Task: estimate the optB88-vdW result for cubic AlRu<sub>4</sub>Si<sub>3</sub> in Im-3m, no. 229 (remark: doubtful: it includes the strain energy of another functional's geometry).
Answer: energy of mixing from RuAl and RuSi in the Pm-3m structure -39.16 meV/atom

Q: What does WC give for cubic Al<sub>3</sub>Ru<sub>4</sub>Si in Im-3m, no. 229 (remark: doubtful: it includes the strain energy of another functional's geometry)?
A: The energy of mixing from RuAl and RuSi in the Pm-3m structure is -39.29 meV/atom.